With DFT (r2SCAN), we obtain for ordered Mg0.5Zn0.5O [#15] a ΔE vs. C2/m order of -0.028 meV per atom.